Simulation summary

- reaction Ni(CH2CHCH2)(Cp)* → Ni(CH2CHCH2)* + (Cp)* on Ni/Si-terminated NiSi(111) precovered with 4.3 I per nm², supercell area of 1.16 nm²: RPBE//rev-vdW-DF2 (remark: the layer rearranges into a higher form than its reference, and a lower one may exist; DFT didn't follow the whole path; the reactant is unbound in this method, so this means little) activation barrier from the adsorbed reactant 1.05 eV
- the reaction MoO2F2* → MoO2F* + F* on Mo(110) precovered with 10.7 CO per nm², 1.12 nm² cell: r2SCAN+rVV10//rev-vdW-DF2 (remark: the same calculation in rev-vdW-DF2 missed its lab check on clean surfaces' barriers; the barrier may be too high, as the path starts above the reactants' lowest state; the layer rearranges into a higher form than its reference, and a lower one may exist) activation barrier from the adsorbed reactant 1.53 eV, energy of the transition state less that on the clean surface, both relative to the gas 2.45 eV
- CH<sub>3</sub>CH<sub>2</sub>OH* → CH<sub>3</sub>CHOH* + H* step on an Rh(111) slab with 2.5 Me-amd per nm² already adsorbed, 1.57 nm² cell, Me-amd: N,N'-dimethylacetamidinate: rev-vdW-DF2 (remark: this method missed its lab check on clean surfaces' barriers) activation barrier from the adsorbed reactant 0.79 eV, reverse activation barrier from the separately adsorbed products 0.80 eV
- CHNH<sub>2</sub>* → NH<sub>2</sub>* + CH* on Si-terminated Mo<sub>5</sub>Si<sub>3</sub>(110): rev-vdW-DF2 (remark: this method missed its lab check) activation barrier from the adsorbed reactant 0.78 eV
- the reaction Ir(hfac)(CO)2* → Ir(hfac)(CO)* + CO* on Ir(211) precovered with 1.1 hfac per nm², 1.82 nm² cell, hfac: hexafluoroacetylacetonate: RPBE//rev-vdW-DF2 activation barrier from the adsorbed reactant 0.01 eV, energy of the transition state relative to the gas-phase reactant -0.90 eV, energy of the transition state less that on the clean surface, both relative to the gas 0.74 eV
- the reaction CH3C(CH)OH* → CH3C(CH)O* + H* on Co/Si-terminated CoSi2(110): r2SCAN+rVV10//rev-vdW-DF2 (remark: the same calculation in rev-vdW-DF2 missed its lab check) activation barrier from the adsorbed reactant 0.49 eV
- the reaction AlH2(N(CH3)3)* → AlH(N(CH3)3)* + H* on Al/Ru-terminated RuAl(110): optB88-vdW//rev-vdW-DF2 (remark: the same calculation in rev-vdW-DF2 missed its lab check) activation barrier from the adsorbed reactant 0.04 eV
- elementary step WOCl<sub>4</sub>* → WOCl<sub>3</sub>* + Cl* on the Si termination of tetragonal WSi<sub>2</sub>(112) at 5.6 nm⁻² I precoverage, supercell area of 1.24 nm²: rev-vdW-DF2 (remark: this method missed its lab check on clean surfaces' barriers; the surface itself rearranges; the layer rearranges into a higher form than its reference, and a lower one may exist; the layer has a lower arrangement that the search missed; the barrier may be too high, as the path starts above the reactants' lowest state; the saddle has no imaginary mode on a rigid slab; may include a further rebuilding of the surface) activation barrier from the adsorbed reactant 0.82 eV
- reaction Sc(MeCp)3* → Sc(cyclo[C(CH2)CHCHCHCH])(MeCp)2* + H* on Al/Sc-terminated Al3Sc(111) precovered with 2.5 CH3CH(CH2)CH3 per nm², supercell area of 2.03 nm²: rev-vdW-DF2 (remark: this method missed its lab check on clean surfaces' barriers; the surface itself rearranges; the layer rearranges into a higher form than its reference, and a lower one may exist) activation barrier from the adsorbed reactant 1.32 eV, energy of the transition state less that on the clean surface, both relative to the gas 0.13 eV
- the reaction Mo(NH3)(CO)5* → Mo(NH2)(CO)5* + H* on Mo/N-terminated β-Mo2N(001): r2SCAN+rVV10//rev-vdW-DF2 (remark: the same calculation in rev-vdW-DF2 missed its lab check; only an estimate, as no saddle converged) activation barrier from the adsorbed reactant 2.44 eV
- SiH<sub>3</sub>CH<sub>3</sub>* → SiH<sub>2</sub>CH<sub>3</sub>* + H* step on Ni-terminated δ-Ni<sub>2</sub>Si(100), indexed with b < a < c, at an Cl precoverage of 5.7 nm⁻², supercell area of 1.05 nm²: optB88-vdW//rev-vdW-DF2 (remark: the same calculation in rev-vdW-DF2 missed its lab check on clean surfaces' barriers; the saddle is mainly another motion than the bond's breaking) activation barrier from the adsorbed reactant 0.44 eV, energy of the transition state relative to the gas-phase reactant -0.97 eV, energy of the transition state less that on the clean surface, both relative to the gas 0.48 eV
- the reaction CH3CH* → CH3C* + H* on Si/Ti-terminated C54-TiSi2(131) (axes a < b < c): RPBE//rev-vdW-DF2 activation barrier from the adsorbed reactant 0.84 eV